Calculated properties

| crystal | space group | theory | result |
|---|---|---|---|
| InEuI3 | Cmcm | r2SCAN+rVV10 | mean Eu Bader volume 22.1 Å³; mean In Bader volume 31.9 Å³; mean I Bader volume 50.2 Å³ |
| Al4Ag8Ba | I4/mmm | r2SCAN | Ba-site V_zz 2.17 ×10²¹ V/m²; asymmetry parameter η of the Ba EFG tensor 0.00; Ba quadrupolar coupling constant C_Q (absolute value) 12.4 MHz; highest-frequency Ba NQR line 6.19 MHz; Al-site V_zz 0.79 ×10²¹ V/m²; asymmetry parameter η of the Al EFG tensor 0.68 |
| CuPdMn2Sb2 | R3m | r2SCAN | volume dependence of the magnetic moment, ∂ln m/∂ln V 0.20; hydrostatic bulk modulus 93.6 GPa |
| ZnPd2Mg3 | P4/mmm | r2SCAN | stiffness coefficient c11 102 GPa; stiffness coefficient c12 76.5 GPa; stiffness coefficient c13 72.4 GPa; stiffness coefficient c33 101 GPa; stiffness coefficient c44 64.7 GPa; stiffness coefficient c66 61.3 GPa |